Computed values

Calculations on NaBiAlOsO6 (R3) with HSE06 hybrid DFT yield a net moment of 0.0 μB/atom.
With r2SCAN meta-GGA, we obtain for Cd$_3$IrO$_6$ (R3, rhombohedral) a bulk modulus of 135 GPa.
With r²SCAN+rVV10, we obtain for HgReCl$_6$ (R$\bar{3}$, rhombohedral) an energy of formation of -0.9 eV/atom.
With r2SCAN meta-GGA, we obtain for ordered Cd$_{0.2}$Zn$_{0.8}$Te (P2$_1$, monoclinic) a net moment of 0.0 μB/atom.